Calculated properties

| Compound | Space group | System | Functional | Result |
|---|---|---|---|---|
| SrNbWO6 | Pmn2_1, #31 | - | r2SCAN | enthalpy of formation -2.84 eV per atom |
| CaBi2SiO6 | P2_1, #4 | - | r2SCAN | enthalpy of formation -2.27 eV per atom |
| Cs2Mg3Te4 | Ibam, #72 | gap: G0W0, wavelength: 589, thickness: 500 | r²SCAN+rVV10 | calculated EP at the smallest direct gap 0.00 eV |
| Fe3Rh4(311) surface | C2/m, #12 | - | r2SCAN | workfunction 4.73 eV |